r2SCAN run on AlAs₂Ir₂KPt₂Zr₂ (R-3m, #166) finished: volume per atom = 20 Å³ per atom
r2SCAN+rVV10 run on Bi₆Ca₃Pb₃Te₁₆ (R-3m, #166) finished: volume per atom = 34 Å³ per atom
r2SCAN run on AlGa₄Ir₆Zn (P4mm, #99) finished: volume per atom = 14 Å³ per atom
r2SCAN run on Au₃Ir₄PtTi₈Zn₂ (Cmmm, #65) finished: bulk modulus B = 176 GPa
HSE06 run on BH₁₀Li₄N₃ (I2₁3, #199) finished: total magnetic moment per atom = 0.0 μB/atom
r2SCAN+rVV10 run on Ag₄Mg₅Na₆O₂₀Si₅ (Pc, #7) finished: calculated electronic band gap = 2.2 eV
r2SCAN run on Sc2Zr3N5 (I4/mmm) finished: bulk modulus B = 245 GPa
r2SCAN run on MnNSc (P4/mmm, #123) (remark: the magnetic order is undecided) finished: largest atom-resolved magnetic moment = 3.79 Bohr magnetons, magnetic polarization J = 0.21 T, magnitude of the spin polarization at the Fermi level = 37 %, energy change from FM to the most stable non-FM ordering = -196 meV per magnetic atom
r2SCAN+U run on MoO₃ (R3, #146) finished: bulk modulus B = 75 GPa
r2SCAN run on C₂₁Sc₁₇Ta₄Ti₄ (P-1, #2) (remark: the magnetic order is undecided) finished: total magnetic moment per atom = 0.1 μB/atom
r2SCAN run on Ba₆O₁₈Ta₅ (R-3m, #166) finished: E_surf for the lowest-energy termination of the most easily formed face = 0.57 J m⁻², work function Φ for the most stable facet and termination = 1.69 eV
r2SCAN run on BPd₅ (P2₁/c, #14) finished: mass density = 10.86 g/cc, E_hull (compound itself excluded from the hull) = -3 meV/atom, cohesive energy per atom = 4.68 eV atom⁻¹, total density of states (TDOS) at E_F = 0.31 per eV per atom